Simulation summary

r2SCAN+rVV10 predicts that a 4-layer stack of BN in Ab Bc Cb Ac stacking (stacking notation starts at the bottom, capitals mark anions) has a vdW gap d_vdW between layers 1 and 2 from the bottom (atomic plane to atomic plane) of 3.279 Å, a vdW gap d_vdW between layers 2 and 3 from the bottom (atomic plane to atomic plane) of 3.279 Å and a vdW gap d_vdW between layers 3 and 4 from the bottom (atomic plane to atomic plane) of 3.279 Å.
rev-vdW-DF2 gives a 5-layer stack of WS2 in AbA BcB CbC BcB CbC stacking (sites lettered from the bottom, anions in capitals) (remark: not checked against measurements) a vdW gap d_vdW between layers 1 and 2 from the bottom (atomic plane to atomic plane) of 3.051 Å, a vdW gap d_vdW between layers 2 and 3 from the bottom (atomic plane to atomic plane) of 3.055 Å, a vdW gap d_vdW between layers 3 and 4 from the bottom (atomic plane to atomic plane) of 3.055 Å and a vdW gap d_vdW between layers 4 and 5 from the bottom (atomic plane to atomic plane) of 3.056 Å.